Calculated properties

With r2SCAN+rVV10, we obtain for TlInCl₂ in Fm-3m a volumetric mass density of 5.98 g cm⁻³, an energy above the convex hull of competing phases of 50 meV/atom and a cohesive energy per atom of 2.99 eV per atom.
With DFT-r2SCAN, we obtain for NdAuSb in P63/mmc a volumetric mass density of 9.88 g cm⁻³, an energy above the convex hull of competing phases of 1 meV/atom and a density of states at the Fermi level of 0.05 per eV per atom.
Calculations on SrPa2Pt3P3 in P-6m2 with DFT-r2SCAN yield a volumetric mass density of 11.33 g cm⁻³, an energy above the convex hull of competing phases of -35 meV/atom, a cohesive energy per atom of 5.91 eV per atom and a density of states at the Fermi level of 0.64 per eV per atom.
Calculations on YNi₅H in P3m1 with DFT-r2SCAN yield a volumetric mass density of 7.59 g cm⁻³, an energy above the convex hull of competing phases of 80 meV/atom, a cohesive energy per atom of 4.47 eV per atom and a density of states at the Fermi level of 0.68 per eV per atom.
Calculations on CaLa₅Al₂ in Amm2 with DFT-r2SCAN yield a volumetric mass density of 5.27 g cm⁻³, a cohesive energy per atom of 3.83 eV per atom and a density of states at the Fermi level of 1.078 per eV per atom.
With DFT-r2SCAN, we obtain for NaLi2As in Imm2 a volumetric mass density of 2.77 g cm⁻³ and a cohesive energy per atom of 2.45 eV per atom.
Calculations on Li₇O₂BrCl₂ in I4/mmm with DFT-r2SCAN yield a volumetric mass density of 2.48 g cm⁻³, an energy above the convex hull of competing phases of 27 meV/atom and a cohesive energy per atom of 3.67 eV per atom.
Calculations on ZrGeAs in P4/nmm with DFT-r2SCAN yield a volumetric mass density of 6.98 g cm⁻³, an energy above the convex hull of competing phases of 73 meV/atom, a cohesive energy per atom of 4.96 eV per atom and a density of states at the Fermi level of 0.30 per eV per atom.
With DFT-r2SCAN, we obtain for ordered SbOI₀.₅Cl₀.₅ in C2/m a volumetric mass density of 4.61 g cm⁻³ and a cohesive energy per atom of 3.32 eV per atom.
With DFT-r2SCAN, we obtain for LaIrSi in P2₁3 a volumetric mass density of 9.05 g cm⁻³, an energy above the convex hull of competing phases of -68 meV/atom, a cohesive energy per atom of 6.34 eV per atom and a density of states at the Fermi level of 0.31 per eV per atom.
With r2SCAN+rVV10, we obtain for indium oxyfluoride in Fddd a volumetric mass density of 6.63 g cm⁻³ and a cohesive energy per atom of 4.48 eV per atom. In experiments on InOF (Fddd), the density is 6.6 g/cm³.
With DFT-r2SCAN, we obtain for ErCd₂Ga in Cmcm a volumetric mass density of 8.89 g cm⁻³ and a density of states at the Fermi level of 0.327 per eV per atom.
With DFT-r2SCAN, we obtain for ZrNi₃B₂ in P6/mmm a volumetric mass density of 7.63 g cm⁻³, a cohesive energy per atom of 5.81 eV per atom and a density of states at the Fermi level of 0.659 per eV per atom.
With r2SCAN+rVV10, we obtain for Ta3Ge in I-4 a volumetric mass density of 14.91 g cm⁻³, an energy above the convex hull of competing phases of 19 meV/atom, a cohesive energy per atom of 7.59 eV per atom and a density of states at the Fermi level of 0.61 per eV per atom. Measurements on Ta3Ge (I-4) find a density of 14.83 g/cm³ (Fe3P type, X-ray density, X-ray powder diffraction).
Calculations on RaSeO₄ in I4₁/a with DFT-r2SCAN yield a volumetric mass density of 6.06 g cm⁻³ and a cohesive energy per atom of 4.37 eV per atom.
With r2SCAN+rVV10, we obtain for Lu₃Ir in Pnma a volumetric mass density of 12.34 g cm⁻³, an energy above the convex hull of competing phases of -7 meV/atom, a cohesive energy per atom of 5.99 eV per atom and a density of states at the Fermi level of 0.65 per eV per atom.
Calculations on BaCdAsH in P3m1 with DFT-r2SCAN yield a volumetric mass density of 5.83 g cm⁻³, an energy above the convex hull of competing phases of -60 meV/atom and a cohesive energy per atom of 2.88 eV per atom.
Calculations on lead bismuth oxybromide in P4mm with DFT-r2SCAN yield a volumetric mass density of 7.08 g cm⁻³ and an energy above the convex hull of competing phases of 81 meV/atom.
With r2SCAN+rVV10, we obtain for CaPb2TeO6 in P21/c a volumetric mass density of 7.96 g cm⁻³, an energy above the convex hull of competing phases of 7 meV/atom and a cohesive energy per atom of 4.59 eV per atom. Experimentally, CaPb2TeO6 (monoclinic) has a density of 7.888 g/cm³ (X-ray density).
With DFT-r2SCAN, we obtain for NbW in Cmmm a volumetric mass density of 13.65 g cm⁻³, an energy above the convex hull of competing phases of 10 meV/atom, a cohesive energy per atom of 7.25 eV per atom and a density of states at the Fermi level of 0.58 per eV per atom.
With r2SCAN+rVV10, we obtain for ordered Zr₀.₅Ti₀.₅S₃ in P2₁/m a volumetric mass density of 3.48 g cm⁻³, an energy above the convex hull of competing phases of 17 meV/atom and a cohesive energy per atom of 4.95 eV per atom.
Calculations on SrZnAsF in P4/nmm with r2SCAN+rVV10 yield a volumetric mass density of 5.44 g cm⁻³, an energy above the convex hull of competing phases of -25 meV/atom and a cohesive energy per atom of 4.03 eV per atom.
With r2SCAN+rVV10, we obtain for Mn₃SeS₂ in Imm2 a volumetric mass density of 3.86 g cm⁻³, an energy above the convex hull of competing phases of 12 meV/atom and a cohesive energy per atom of 4.24 eV per atom.
Calculations on CeHf₃N₄ in R-3m with DFT-r2SCAN yield a volumetric mass density of 12.12 g cm⁻³, an energy above the convex hull of competing phases of 2 meV/atom, a cohesive energy per atom of 7.17 eV per atom and a density of states at the Fermi level of 0.39 per eV per atom.
Calculations on LiBaAuBiP in P4/nmm with DFT-PBE yield a volumetric mass density of 7.71 g cm⁻³, an energy above the convex hull of competing phases of 15 meV/atom, a cohesive energy per atom of 3.22 eV per atom and a density of states at the Fermi level of 0.19 per eV per atom.
Calculations on NdRe₂Si₂ in Imma with DFT-r2SCAN yield a volumetric mass density of 10.55 g cm⁻³, an energy above the convex hull of competing phases of -16 meV/atom and a density of states at the Fermi level of 0.31 per eV per atom.
Calculations on Sr₂NbO₄ in I4/mmm with r2SCAN+rVV10 yield a volumetric mass density of 5.44 g cm⁻³, an energy above the convex hull of competing phases of 23 meV/atom, a cohesive energy per atom of 6.25 eV per atom and a density of states at the Fermi level of 0.22 per eV per atom.
With DFT-r2SCAN, we obtain for CoMnN2 in R-3m a volumetric mass density of 6.99 g cm⁻³, an energy above the convex hull of competing phases of 143 meV/atom, a cohesive energy per atom of 4.54 eV per atom and a density of states at the Fermi level of 0.35 per eV per atom.
Calculations on K₂Zn₂AlAs₃ in P3m1 with DFT-r2SCAN yield a volumetric mass density of 3.86 g cm⁻³ and a cohesive energy per atom of 2.72 eV per atom.
With DFT-r2SCAN, we obtain for LiNbO3-type LiReO₃ a volumetric mass density of 8.02 g cm⁻³, a cohesive energy per atom of 5.39 eV per atom and a density of states at the Fermi level of 0.33 per eV per atom.
Calculations on CaMgFeH₆ in F-43m with DFT-PBE yield a volumetric mass density of 2.76 g cm⁻³, an energy above the convex hull of competing phases of 18 meV/atom and a cohesive energy per atom of 2.84 eV per atom.
Calculations on ordered Na₀.₅Li₀.₅MgH₃ in R3 with DFT-PBEsol yield a volumetric mass density of 1.36 g cm⁻³.